First-principles data

Compound, Symmetry, Theory, Remark, Result, measured
rhombohedral La₃MoO₆ (lanthanum molybdenum oxide), R3̄, r2SCAN+U, the magnetic order is undecided, largest local moment 1.86 Bohr magnetons; spontaneous magnetization 0.00 T; energy of the lowest non-ferromagnetic order relative to the ferromagnetic state -1 meV per magnetic atom, -
cubic Ca₆TcO₈ (calcium technetium oxide), Fm3̄m, r²SCAN, -, largest local moment 1.76 Bohr magnetons; spontaneous magnetization 0.00 T; energy of the lowest non-ferromagnetic order relative to the ferromagnetic state -5 meV per magnetic atom, -
orthorhombic lanthanum orthochromite, -, r2SCAN+U, -, largest local moment 2.37 Bohr magnetons; spontaneous magnetization 0.00 T; energy of the lowest non-ferromagnetic order relative to the ferromagnetic state -63 meV per magnetic atom, "ordered moment 2.5 μB (orthorhombic perovskite, for Cr, neutron diffraction)"
Co3RhSi2, P-62m, r²SCAN, -, largest local moment 1.34 Bohr magnetons; spontaneous magnetization 0.52 T; abs(P(EF)) 36 %; energy of the lowest non-ferromagnetic order relative to the ferromagnetic state 23 meV per magnetic atom, -
tetragonal intermetallic Fe₅ZnAl₉, I4, r²SCAN, -, largest local moment 1.11 Bohr magnetons; spontaneous magnetization 0.00 T; abs(P(EF)) 0.00 %; energy of the lowest non-ferromagnetic order relative to the ferromagnetic state -27 meV per magnetic atom, -
monoclinic intermetallic ZrTi₂Nb, P2₁/m, r²SCAN, -, largest local moment 0.76 Bohr magnetons; spontaneous magnetization 0.00 T; abs(P(EF)) 0.00 %, -
tetragonal Cr₂WO₄Cl₄, I4₁/amd, r2SCAN+U, -, largest local moment 2.45 Bohr magnetons; spontaneous magnetization 0.00 T; energy of the lowest non-ferromagnetic order relative to the ferromagnetic state -6 meV per magnetic atom, -
tetragonal SrMn₄Al₂Ge₄ (strontium manganese aluminum germanide), I4/mmm, r²SCAN, -, largest local moment 3.50 Bohr magnetons; spontaneous magnetization 0.00 T; abs(P(EF)) 0.00 %; energy of the lowest non-ferromagnetic order relative to the ferromagnetic state -87 meV per magnetic atom, -
orthorhombic NiTe₂O₅, Pnma, r2SCAN+U, -, largest local moment 1.70 Bohr magnetons; spontaneous magnetization 0.00 T; energy of the lowest non-ferromagnetic order relative to the ferromagnetic state -4 meV per magnetic atom, -
rutile VO2, P42/mnm, r2SCAN+U, -, largest local moment 0.93 Bohr magnetons; spontaneous magnetization 0.40 T; abs(P(EF)) 100 %; energy of the lowest non-ferromagnetic order relative to the ferromagnetic state 33 meV per magnetic atom, -
monoclinic Ti₅As₂ (titanium arsenide), P2₁/m, r2SCAN+rVV10, the magnetic order is undecided, largest local moment 0.47 Bohr magnetons; spontaneous magnetization 0.00 T; abs(P(EF)) 0.00 %; energy of the lowest non-ferromagnetic order relative to the ferromagnetic state -4 meV per magnetic atom, -
BaMn2N2, Immm, r²SCAN, -, largest local moment 3.20 Bohr magnetons; spontaneous magnetization 0.00 T; abs(P(EF)) 0.00 %; energy of the lowest non-ferromagnetic order relative to the ferromagnetic state -284 meV per magnetic atom, -
orthorhombic RuV₂O₇ (ruthenium vanadium oxide), Cmcm, r2SCAN+rVV10, -, largest local moment 0.66 Bohr magnetons; spontaneous magnetization 0.00 T; energy of the lowest non-ferromagnetic order relative to the ferromagnetic state -88.4 meV per magnetic atom, -
cubic intermetallic Cr₃Pt, Pm3̄n, r²SCAN, -, largest local moment 2.64 Bohr magnetons; spontaneous magnetization 0.00 T; abs(P(EF)) 0.00 %; energy of the lowest non-ferromagnetic order relative to the ferromagnetic state -394.2 meV per magnetic atom, -
rhombohedral Ca₃AgCoFe₃O₁₂, R3, r²SCAN, -, largest local moment 2.94 Bohr magnetons; spontaneous magnetization 0.75 T; abs(P(EF)) 3 %; energy of the lowest non-ferromagnetic order relative to the ferromagnetic state 7 meV per magnetic atom, -
hexagonal intermetallic YFeCo₃Ni, P6̄m2, r²SCAN, -, largest local moment 2.78 Bohr magnetons; spontaneous magnetization 1.07 T; abs(P(EF)) 72 %; energy of the lowest non-ferromagnetic order relative to the ferromagnetic state 29 meV per magnetic atom, -